| crystal | symmetry | system | method | remark | result |
|---|---|---|---|---|---|
| gas-phase reaction SbI2 → SbI + I | - | - | ωB97M(2)//PBE0-D3(BJ) | - | bond dissociation enthalpy at 298 K 198.6 kJ/mol |
| Sc5Rh2In4 | Pbam | r2SCAN structure, axes c < a < b | r²SCAN | - | ballistic conductance per area (across the (001) plane) 0.413 ×10¹⁵ S/m²; ballistic conductance per area (across the (100) plane) 0.245 ×10¹⁵ S/m²; ballistic conductance per area (across the (010) plane) 0.241 ×10¹⁵ S/m²; ballistic conductance per area (across the (110) plane) 0.246 ×10¹⁵ S/m²; ballistic conductance per area (across the (101) plane) 0.413 ×10¹⁵ S/m²; ballistic conductance per area (across the (011) plane) 0.414 ×10¹⁵ S/m² |
| Cu(111) (clean surface) | - | reaction Hf(NMe2)4 → C8H23HfN4* + H* (by C-H scission; Hf(NMe2)4 = tetrakis(dimethylamido)hafnium) at a full inhibitor layer of acetic acid (bound by AcOH → C2H3O2* + ½ H2; 6.7 per nm²), less one molecule per cell,, A = 1.48 nm² per cell | rev-vdW-DF2//r2SCAN+rVV10 | not checked against measurements; a product has no bond to the surface, and might desorb | reaction energy (from the separated reactants to the adsorbed products) 0.36 eV |
| amorphous SiO2 with 4.1 OH per 100 Å² of surface | - | tetraisopropoxohafnium adsorbed on a full inhibitor layer of acetic acid (bound by AcOH + OH* → C2H3O2* + H2O; 3.4 per nm²), less one molecule per cell,, 1.45 nm² surface unit cell, gas-phase pressure of 10 Pa | transition-state theory on HSE06-D3(BJ)//r2SCAN+rVV10 | not checked against measurements; one patch of a glass that a learned potential made; the slab has a lower form; with estimated vibrations | log10 of the equilibrium fractional coverage by the intact molecule, ignoring reactions (250 °C) -2.6 |
| α-aluminium oxide | R-3c | nitrogen-for-oxygen substitution adjacent to a nitrogen-for-oxygen substitution, charge 0, atom: N with 1 N at 1.72 Å and 3 Al at 1.82 to 1.96 Å, part of the defect | r²SCAN | - | Bader charge of N (ground state) -1.57 e |
| a-Si3N4 with 4.3 NH2/nm² and 4.3 NH/nm² | - | reaction [C4H7O2]* + MoO2Cl2 → Cl* + [C4H7O2]MoO2Cl at a full inhibitor layer of butanoic acid (bound by nPrCOOH + NH2* → C4H7O2* + NH3; 4.3 per nm²), A = 1.16 nm² per cell | rev-vdW-DF2//r2SCAN+rVV10 | not checked against measurements; a higher saddle may lie on the way; from a constrained structure, not a true saddle; its edge-sharing tetrahedra may be unusually reactive; one patch of a glass that a learned potential made; other bonds change too; the slab has a lower form; the true top may be higher | transition-state energy (relative to the separated reactants) 2.48 eV; activation barrier (from the adsorbed state) 3.23 eV |
| amorphous indium gallium zinc oxide with an atomic ratio of In:Ga:Zn = 1:1:2 | - | Zn atom (bonded to 4 O; 3.57 Å from the defect) at interstitial H (charge -1; as H on metal; nearest metals Zn at 1.5 Å, In at 2.0 Å, In at 3.3 Å, Zn at 3.6 Å and In at 3.7 Å) | r²SCAN | not checked against measurements; a learned potential made the glass; usually not the lowest form at this charge; includes a lasting rearrangement of the glass; without the cell's charged background, about 0.2 eV higher per unit of positive charge; with the core hole its sign may differ | initial-state Zn 1s binding-energy shift (relative to its element's mean in the defect-free film) 0.20 eV; initial-state Zn 1s binding-energy shift (relative to the same atom without the defect) 0.01 eV |
| transition state for gas-phase abstraction from Ga(CH3)3 by atomic hydrogen to give Ga(CH2)(CH3)2 and H2 | - | reaction path with 2S+1 = 2 | ωB97X-D3(BJ) | - | C-H distance (breaking bond) 1.35 Å; C-H Mayer bond order (breaking bond) 0.48; H-H distance (forming bond) 0.95 Å; H-H Mayer bond order (forming bond) 0.48 |